Simulation summary

compound & symmetry & theory & result \\
\hline
triclinic MgAl$_{2}$Te$_{3}$Se & #1 & r2SCAN + spin-orbit coupling & magnitude of the valence-band spin splitting 30 meV; spin-splitting parameter α of the valence band 0.28 eV Å; spin-orbit-induced spin splitting in the conduction band 0.00 meV; conduction-band spin-splitting coefficient α 0.16 eV Å \\
tetragonal Nb$_{2}$Ir$_{2}$GaSb & #122 & r2SCAN + spin-orbit coupling & magnitude of the valence-band spin splitting 0.00 meV; spin-splitting parameter α of the valence band 0.08 eV Å; spin-orbit-induced spin splitting in the conduction band 0.00 meV \\